Calculated properties

B2GP-PLYP-D3(BJ)//ωB97X-D3(BJ) gives the gas-phase dissociative ionization e⁻ + MoCl2(CO)3 → MoCl2(CO)2 + CO⁺ + 2 e⁻ (remark: not checked against measurements; a ground state's spin is unsure) an E_th (thermochemical, 0 K) of 15.12 eV.
detailed balance with unit sticking on r2SCAN+rVV10//rev-vdW-DF2 gives Al(CH3)3 on Ru(10-15) (remark: the same calculation in rev-vdW-DF2 missed its lab check on binding energies; some starts fell apart, so it may be short-lived) a base-10 logarithm of the desorption rate constant in s⁻¹ at 200 °C of -14.6, a base-10 logarithm of the desorption rate constant in s⁻¹ at 300 °C of -9.0 and a base-10 logarithm of the desorption rate constant in s⁻¹ at 400 °C of -5.1.
LC-ωPBE-D3(BJ)/SMD//B3LYP-D4 with no outer waters predicts that the reaction [Pt(H2O)4]²⁺ + C2H4NO2⁻ ⇌ [Pt(C2H4NO2)(H2O)2]⁺ + 2 H2O in aqueous solution (ligand, in any protonation state: glycinate) (remark: the same calculation in ωB97M-V/SMD missed its lab check; the method's mean absolute error on like measurements is 8.8 log units) has a common logarithm of the equilibrium binding constant at 25 °C of 32.1.
r2SCAN predicts that an N vacancy with added F near the interface of Al2O3 on GaN(0001) (in the GaN, 1.5 Å away from interface 1 with Al2O3, gallium face (0001)) (remark: one site in one model; the defect moves or rebonds away from this site; includes a wider rearrangement of the stack; not checked against measurements) has a binding energy (positive if bound) relative to interstitial F 5.1 Å into the GaN (Fermi level at the VBM of GaN) of 3.47 eV, a binding energy (positive if bound) relative to interstitial F 5.1 Å into the GaN (Fermi level at mid-gap of GaN) of 3.20 eV and a binding energy (positive if bound) relative to interstitial F 5.1 Å into the GaN (Fermi level at the CBM of GaN) of 2.32 eV.
PBEsol on HSE06 geometries predicts that a Cl substitutional on As in GaAs (charge +1, spin 1/2, about C3v symmetry, nucleus: As with 4 Ga at 2.44 to 2.46 Å, 2.46 Å from the atom with the most spin, mean of 3 alike) (remark: this charge is never the stable one) has an arsenic-75 quadrupolar coupling constant C_Q of -13.5 MHz and a spin density integrated over the atom's Voronoi cell of 0.046 electrons.
PW6B95-D3(BJ)//ωB97X-D3(BJ) gives the gas-phase proton-transfer reaction Ir(CH2CHCH2)(CO)3 + HCOOH → Ir(HCOO)(CO)3 + CH3CHCH2 (remark: the same calculation in ωB97M-V missed its lab check on activation energies) an activation enthalpy at 298 K relative to the separated reactants on the singlet surface of 98.0 kJ mol⁻¹.
detailed balance with unit sticking on r2SCAN+rVV10//rev-vdW-DF2 predicts that (CH3)2NNH2 on W(110) (remark: the same calculation in rev-vdW-DF2 missed its lab check on binding energies) has a base-10 logarithm of the desorption rate constant in s⁻¹ at 200 °C of -3.8, a base-10 logarithm of the desorption rate constant in s⁻¹ at 300 °C of -0.1 and a base-10 logarithm of the desorption rate constant in s⁻¹ at 400 °C of 2.5.
r2SCAN+rVV10 predicts that an unsupported (011) nanosheet comprising 4 cationic layers of orthorhombic Pca21-ZrO2 (spontaneous polarization along c, positive termination takes up 1 OH⁻ and negative termination 1 H⁺, both per 38 Å²) (remark: not checked against measurements; sensitive to the arrangement of H; the k-mesh can miss a band edge) has a bulk-referenced electron affinity (positive polarization face) of 2.77 eV and a bulk-based EA of the negatively polarized surface of 1.73 eV.
LAK on r2SCAN geometries gives an O atom (bonded to 3 In at 2.05 to 2.18 Å) in amorphous In-Zn oxide (In:Zn = 5:1) (defect-free, quenched sample 2) (remark: such values missed their lab check; a learned potential made the glass) a C_Q(¹⁷O) of 3.96 MHz.
CCSD(T)//PBE0-D3(BJ) predicts that the gas-phase reaction InCl2(O2CH) → InHCl2 + CO2 (remark: not checked against measurements) has an enthalpy of reaction at 298 K of 72.0 kJ mol⁻¹.
CCSD(T)//ωB97X-D3(BJ) gives gaseous ScF2 (name: scandium difluoride) (remark: not checked against measurements) a vertical IE of 7.16 eV, a vertical first electron affinity of 1.31 eV, an adiabatic EA of 1.35 eV and a vertical photodetachment energy of the anion of 1.42 eV.
r2SCAN+rVV10 predicts that the band of the bend of OH bonded to two Al (the 2nd highest in wavenumber of 4 such; 2 modes per cell) at the reacting site before the step O-H* + O-MoF5* → (O)2MoF4* + HF (earlier: MoF6 binds at O-H and loses F as HF) on hydroxylated α-Al2O3(0001), with 15.3 bridging OH per nm² (1.4 nm² cell) (remark: such values missed their lab check in r2SCAN+rVV10) has a lowest harmonic normal-mode frequency within the band of 858 cm-1, a harmonic wave number of the uppermost mode in the band of 870 cm-1, a band position in the harmonic approximation with the electric vector perpendicular to the surface of 861 cm-1 and a harmonic wavenumber ν̃ probed by an in-plane electric field of 867 cm-1.